First-principles data

formula	space group	system	functional	remark	result	experimental value
SnPtS₂Se₂	-	freestanding sheet	DFT (PBE)	-	reciprocal of the direction-averaged inverse hole effective mass 0.397 m_0	-
La2CrO6	I-42m	-1.5% biaxial strain in the (001) plane, other dimensions held	WC	doubtful	reciprocal of the direction-averaged inverse hole effective mass 2.206 m_0	-
Hf₂ZrSnO₈	No. 1	under uniaxial strain of +2.4% in the [001] direction	vdW-DF-C09	doubtful	reciprocal of the direction-averaged inverse hole effective mass 2.411 m_0	-
LiCuS	No. 194	+3% (0001) biaxial strain	r2SCAN meta-GGA	-	reciprocal of the direction-averaged inverse hole effective mass 0.361 m_0; E_strain 18.04 meV/atom; average in-plane stress (tensile positive) 6.130 GPa	-
Pb₃ZrTi₂O₉	No. 25	+1% (001) biaxial strain	DFT (PBEsol)	doubtful	reciprocal of the direction-averaged inverse hole effective mass 0.515 m_0	-
InGa3Al2N6	P3m1	+1% biaxial strain in the (11-20) plane	DFT (PBEsol)	-	reciprocal of the direction-averaged inverse hole effective mass 0.661 m_0; E_strain 2.545 meV/atom; average in-plane stress (tensile positive) 3.595 GPa	-
MnSbS₃	No. 148	(0001) in-plane biaxial strain of -2.4%, no out-of-plane cell relaxation	rVV10	-	reciprocal of the direction-averaged inverse hole effective mass 1.429 m_0; largest atomic spin magnetic moment 2.406 Bohr magnetons; E_strain 12.43 meV/atom; average in-plane stress (tensile positive) -4.142 GPa	-
In₃Al₃AsSb₅	No. 25	-	DFT (PBEsol)	-	reciprocal of the direction-averaged inverse hole effective mass 0.076 m_0	-
15R-carborundum	No. 160	-	DFT (PBEsol)	-	reciprocal of the direction-averaged inverse hole effective mass 0.616 m_0	SiC (4H, P63mc): hole mass = 1 m_e (300 K)
ScAl3N4	Pm	-	DFT (PBEsol)	-	reciprocal of the direction-averaged inverse hole effective mass 2.995 m_0	-
K4NaAgCl6	Cmmm	+2.25% shear strain between [010] and [001]	DFT (PBE)	doubtful	reciprocal of the direction-averaged inverse hole effective mass 1.905 m_0	-
double perovskite caesium silver indium bromide	-	-	r²SCAN+D3(BJ)+SOC	doubtful	reciprocal of the direction-averaged inverse hole effective mass 0.514 m_0	-